DFT results

With r²SCAN, we obtain for Co4AgRu5 in P4/mmm (+2% uniaxial strain along [100], other dimensions held) (remark: doubtful) a strain energy of 4.412 meV atom⁻¹ and a uniaxial tensile stress (negative in compression) of 4.463 GPa.
With EAM (force field), we obtain for CoPt4 in I4/mmm (+1.6% biaxial strain in the (001) plane) a strain energy of 4.779 meV atom⁻¹ and a ⟨σ_∥⟩ (tension positive) of 3.266 GPa.
With r2SCAN+rVV10, we obtain for UNi4Al in F-43m (+2% biaxial strain in the (001) plane) a strain energy of 7.027 meV atom⁻¹ and a ⟨σ_∥⟩ (tension positive) of 4.140 GPa.
Calculations on HfTa2C in Cmmm (+3% uniaxial strain along [100]) with PET-MAD-S 1.6 (machine-learned potential) yield a strain energy of 10.89 meV atom⁻¹ and a uniaxial tensile stress (negative in compression) of 7.187 GPa.
Calculations on ScNiCr2O6 in R3 (-3.6% uniaxial strain along [11-20], other dimensions held) with MACE-MPA-0 (machine-learned potential) yield a strain energy of 14.11 meV atom⁻¹ and a uniaxial tensile stress (negative in compression) of -12.46 GPa.
With PET-MAD-S 1.6 (machine-learned potential), we obtain for InAl3Sb3As in P3m1 (+1% biaxial strain in the (11-20) plane) a strain energy of 1.835 meV atom⁻¹ and a ⟨σ_∥⟩ (tension positive) of 1.015 GPa.
With r²SCAN, we obtain for Mg3TiRh4 in P4/mmm (+3.6% uniaxial strain along [001]) (remark: doubtful) a strain energy of 7.661 meV atom⁻¹.
Calculations on Y8Pd in P-62m (-2.4% biaxial strain in the (0001) plane) with MACE-MPA-0 (machine-learned potential) yield a strain energy of 8.983 meV atom⁻¹ and a ⟨σ_∥⟩ (tension positive) of -1.983 GPa.